Calculations on the reaction Ru(Cp)* + H* → Ru* + CpH* on Ru(0001) with RPBE//rev-vdW-DF2 (remark: the saddle is only one stage's, and another may be higher; DFT didn't follow the whole path) yield an energy barrier measured from the isolated adsorbed reactants of 2.26 eV.
Calculations on HCOOH* + F* -> HCOO* + HF* on Mo (111) with r²SCAN+rVV10//rev-vdW-DF2 (remark: the same calculation in rev-vdW-DF2 missed its lab check) yield an energy barrier measured from the isolated adsorbed reactants of 0.45 eV.
With RPBE//rev-vdW-DF2, we obtain for EtCp + O → cyclo[C(CHCH3)CHCHCHCH] + OH (all species adsorbed on Rh(211)) an energy barrier measured from the isolated adsorbed reactants of 1.38 eV.
Calculations on the reaction CH2CCCHCHC* + O* → CHCCCHCHC* + OH* on Ir(211) with rev-vdW-DF2 (remark: this method missed its lab check) yield an energy barrier measured from the isolated adsorbed reactants of 1.91 eV.